a free-standing (010) film of 6 cation layers cut from polar orthorhombic (Pca21) HfO2, polar axis c, with 1 HCl taken up on each face per 26 Å² cell | r2SCAN+rVV10 (remark: not checked against measurements; sensitive to the arrangement of H) | unsigned vacuum potential jump ΔV_vac between opposite faces 0.00 eV | ionisation energy change ΔIE from the bare film (bulk band-edge reference, two-face average) 0.68 eV